DFT results

When NiTiWO₆ (P3̄1c) is calculated with r²SCAN+U, the Ni 3d orbital occupancy per atom is 8.1, the centroid of the occupied Ni 3d PDOS (E_VBM = 0) is -2.48 eV, the Ti 3d orbital occupancy per atom is 1.9, the centroid of the occupied Ti 3d PDOS (E_VBM = 0) is -3.33 eV, the W 5d orbital occupancy per atom is 2.9 and the centroid of the occupied W 5d PDOS (E_VBM = 0) is -4.44 eV.
When Y2MgCrO6 (P-1) is calculated with r²SCAN+U, the electric field gradient Vzz at Y is -8.62 ×10²¹ V/m², the asymmetry parameter η of the Y EFG tensor is 0.48, the electric field gradient Vzz at Mg is 1.01 ×10²¹ V/m², the asymmetry parameter η of the Mg EFG tensor is 0.62, the magnitude of the Mg quadrupole coupling constant is 4.86 MHz and the maximum magnesium nuclear quadrupole resonance (NQR) frequency is 1.37 MHz.
When Ni₂Pt₂Cu (Immm) is calculated with r²SCAN, the distance between nearest nickel atoms is 2.48 Å and the nearest-neighbour Pt–Cu distance is 2.51 Å.
When YZn (Pnma) is calculated with r²SCAN, the Y 4d projected DOS at the Fermi level (states/eV per Y atom) is 0.94 and the Zn 3d projected DOS at the Fermi level (states/eV per Zn atom) is 0.012.